Computed values

formula; system; theory; remark; result
a-InGaZnO4 (cooling rate 3 K/ps); O atom (bonded to 1 In, 1 Ga and 2 Zn at 1.92 to 2.17 Å), undefected host, quenched structure no. 1; r²SCAN with semicore states; "such values missed their lab check; a learned potential made the glass"; ¹⁷O C_Q 1.83 MHz
amorphous multicomponent oxide with In, Ga and Zn cations in a mole ratio of 2:2:1; "O atom (bonded to 2 In and 1 Ga; 3.69 Å from the defect) at interstitial H (charge -1; as H on metal; nearest metals Ga at 1.6 Å, In at 2.5 Å, Zn at 3.3 Å, Zn at 3.3 Å and In at 3.3 Å)"; DFT (r2SCAN); "such values missed their lab check; a learned potential made the glass; usually not the lowest form at this charge; the sign means little, as η is near 1"; "¹⁷O C_Q -4.43 MHz; EFG asymmetry parameter η 0.98"